Computed values

Task: estimate the DFT-r2SCAN result for Al2 Co5 Ti3 in P4/mmm.
Answer: density of states within about 0.2 eV of the Fermi energy 0.354 states/eV per atom, spin polarisation in the vicinity of the Fermi level 78.57 % and maximum atom-resolved spin moment 1.334 μB

Q: What does r2SCAN+SOC give for ScFe2CoC in P4/mmm?
A: The net magnetic moment μ is 1.04 Bohr magnetons per atom.

Task: estimate the r2SCAN+rVV10 result for Co1 Cu1 Pd1 Pt1 in F-43m.
Answer: formation energy per atom -0.10 eV/atom

Task: estimate the DFT-r2SCAN result for W4ReMo3Sn4 in Amm2 (+1.5% biaxial strain in the (100) plane, other dimensions held).
Answer: density of states within about 0.4 eV of the Fermi energy 0.412 states/eV per atom, ΔE vs. the undeformed cell 10.23 meV per atom and mean in-plane normal stress in the tension-positive convention 5.383 GPa